Computed values

## trigonal Sr$_{3}$Ga$_{3}$Ge$_{2}$SbO$_{14}$ [P321, trigonal], biaxially strained by -1.5% in the (0001) plane
r²SCAN+D3(BJ) results
remark: without LO-TO splitting
top optical phonon: 852 cm-1

## rhombohedral FrPtF$_{6}$ [R$\bar{3}$m, rhombohedral], biaxially strained by -1% in the (0001) plane
DFT-r2SCAN results
remark: without LO-TO splitting
top optical phonon: 631 cm-1

## monoclinic Ba$_{3}$Zn$_{2}$As$_{4}$ [C2/m, monoclinic]
MACE-MPA-0 (machine-learned potential) results
remark: without LO-TO splitting
top optical phonon: 205 cm-1

## tetragonal Zn$_{2}$GeSiAs$_{4}$ [I$\bar{4}$, tetragonal]
DFT-PBEsol results
remark: without LO-TO splitting
top optical phonon: 379 cm-1

## rhombohedral ordered W$_{0.5}$Mo$_{0.5}$O$_{3}$ [R3m, rhombohedral], uniaxial strain ε = -1% along [0001]
DFT-r2SCAN results
remark: without LO-TO splitting
top optical phonon: 1064 cm-1

## trigonal ordered Mg$_{0.75}$Hg$_{0.25}$O [P3m1, trigonal]
DFT-r2SCAN results
remark: without LO-TO splitting
top optical phonon: 666 cm-1

## triclinic Ag$_{4}$S$_{3}$O$_{3}$ [P1, triclinic], pressurized to 2.5 GPa
DFT-PBEsol results
remark: without LO-TO splitting
top optical phonon: 524 cm-1

## monoclinic HgCdSn$_{2}$Se$_{4}$ [C2/m, monoclinic]
DFT-r2SCAN results
remark: without LO-TO splitting
top optical phonon: 173 cm-1

## tetragonal Pb$_{2}$In$_{2}$O$_{5}$ [P4/mmm, tetragonal]
DFT-HSE06 results
remark: without LO-TO splitting
top optical phonon: 712 cm-1

## Lu2HfN3 [P-3m1], on the lattice of Y2HfN3
DFT-PBEsol results
remark: without LO-TO splitting
top optical phonon: 489 cm-1

## rhombohedral Ti$_{2}$Ru$_{3}$Bi$_{2}$ [R3m, rhombohedral]
DFT-HSE06 results
remark: without LO-TO splitting
top optical phonon: 268 cm-1

## tetragonal RuPt [P4/mmm, tetragonal]
PBEsol+SOC results
remark: without LO-TO splitting
top optical phonon: 211 cm-1